We ran LAK on r²SCAN geometries on a Zn atom (bonded to 5 O; 3.80 Å from the defect) at an O vacancy (charge 0; the missing O was bonded to 2 In, 1 Ga and 1 Zn; nearest metals Zn at 1.5 Å, Ga at 1.6 Å, In at 2.3 Å, In at 2.6 Å and Zn at 3.8 Å) in InGaZnO4 (amorphous, low density, 5.53 g/cm³) (remark: such values missed their lab check; a learned potential made the glass; the sign means little, as η is near 1) and found that its C_Q(⁶⁷Zn) is -14.4 MHz.